Calculated properties

Compound, Space group, Case, Method, Remark, Result
GaAl6NAs6, #8, -, AM05, -, reciprocal of the direction-averaged inverse hole effective mass 0.207 mₑ
HfZrTi2O8, #21, -, DFT (PBE), -, average volume per atom 13.1 Å3/atom
TiTaW2N4, #156, -, PET-OMAD-S (machine-learned potential), -, average volume per atom 11.9 Å3/atom
NiPS3, -, sheet, DFT (PBEsol), not the ground state, N(E) within ~0.2 eV of E_F 0.494 states/eV per atom; spin polarization around the Fermi energy 0.96 %; maximum site-projected spin moment 1.069 μ_B
PdNiSi2, #11, (001) in-plane biaxial strain of -0.75%, WC, -, N(E) within ~0.4 eV of E_F 0.287 states/eV per atom
TiMoSi2, P21/m, -2.4% uniaxial strain along [001], MACE-MPA-0 (machine-learned potential), doubtful: it relaxed to a cell whose proportions differ from the given one's by over 8%, average volume per atom 14.3 Å3/atom
CaCdO2, P4/mmm, +1.2% biaxial strain in the (001) plane, DFT-LDA, -, energy relative to the unstrained structure 2.919 meV per atom; mean in-plane normal stress in the tension-positive convention 3.128 GPa
NaAgSe, #129, "under biaxial strain of +1.5% in the (001) plane, other dimensions fixed", DFT (PBE), "doubtful: the pseudopotential, basis or grid may have caused an error", lowest zone-center optical phonon frequency (negative if imaginary) 53.04 1/cm